Formula  Case  Method  Remark  Shortest Fe-Fe internuclear distance in the cluster [Å]  Nearest-neighbour distance to surface Se [Å]  Cluster charge by Bader (QTAIM) partitioning [e]  Cluster net spin magnetic moment from Hirshfeld analysis [μB]  E<sub>adh</sub> (vs. isolated cluster at its as-adsorbed geometry, positive if bound) [eV]
a 2-atom Fe cluster on monolayer 1T-PtSe2  lowest flat-lying form  r2SCAN+rVV10  the flat form may be barely stable, or a saddle; the flat form isn't level  2.19  2.42  0.75  6.5  2.37